DFT results

Task: estimate the PBEsol ΔSCF on r2SCAN+rVV10 geometries result for a surface Co atom (bonded to 9 Co, and to Cl and Mo of the adsorbate; 0.3 Å above the adsorbate-free surface's top heavy atom) beside the adsorbed product of the step MoO2Cl* → MoO2* + Cl* (earlier: MoO2Cl2 dissociates at its bond to Cl) on bare Co(0001) surface (surface concentration Γ = 1.19 nm⁻²) (remark: its lab check passed, but had no case like this; its calibration, in a metal, may not carry over; the product may have lower forms; about the mean of a spin-split line).
Answer: Fermi-referenced Co 2p3/2 XPS binding energy calibrated to a single measured peak 778.15 eV

Q: What does PBEsol ΔSCF on r2SCAN+rVV10 geometries give for a surface Co atom (bonded to 7 Si, and to Al of the adsorbate; 0.5 Å below the adsorbate-free surface's top heavy atom) beside reacted AlH3(NMe3) (split into C3H11AlN (on Co and Si) and H (on Co)) on Si-terminated bare CoSi$_2$(111) surface (outermost trilayer Si-Co-Si) (surface concentration Γ = 0.91 nm⁻²) (remark: its lab check passed, but had no case like this; its calibration, in a metal, may not carry over; other products may be lower)?
A: The Fermi-referenced Co 2p3/2 XPS binding energy calibrated to a single measured peak is 778.68 eV.